Simulation summary

Crystal & Space group & Theory & Remark & Excess enthalpy over a mechanical mixture of P3m1 K$_3$Na$_3$Bi$_2$ and P3m1 K$_3$Na$_3$Sb$_2$ [meV/atom] \\
\hline
monoclinic K$_6$Na$_6$Bi$_3$Sb & Cm, no. 8 & WC & doubtful: it includes the strain energy of another functional's geometry & 1.354 \\